We ran r²SCAN+rVV10 on the (101) surface of TlInSe2 (I-42d) and found that its surface energy is 0.38 J/m².
When GaMgBa (P4/nmm) is calculated with DFT-r2SCAN, the formation energy is -0.37 eV per atom.